TM gives L21 TaCo2Al a cell volume per atom of 12.9 Å^3/atom.